Calculated properties

crystal	system	method	remark	E_b,F (positive if bound) w.r.t. interstitial F 7.1 Å into Si0.75Ge0.25 at E_F = E_V(Si0.75Ge0.25) [eV]	E_b (positive = bound) vs. F_i at 7.1 Å depth in Si0.75Ge0.25, E_F = (E_V + E_C)/2 of Si0.75Ge0.25 [eV]	dissociation energy to interstitial F 7.1 Å inside the Si0.75Ge0.25, Fermi level at the bottom of the Si0.75Ge0.25 conduction band [eV]
Ge dangling bond (backed by three Si) with added F near the interface of SiO2 on relaxed Si0.75Ge0.25(001)	0.6 Å from interface 2 on the Si0.75Ge0.25 side	DFT (r2SCAN)	one site in one model; the site was built around H, so may be tight; a lower structure may be missing; not checked against measurements	1.56	1.89	1.50